crystal, space group, system, theory, result
orthorhombic Nb2CN (100), Imm2, slab thickness = 9.0 Å, optB86b-vdW, density of states within about 0.2 eV of the Fermi energy 0.628 states/eV per atom
trigonal GaAl2Sb3, P3m1, "neutral missing Sb atom (next to 4 Al), 24 atoms per supercell, pure elements as reference", PET-OMAD-S (machine-learned potential), energy of formation 3.23 eV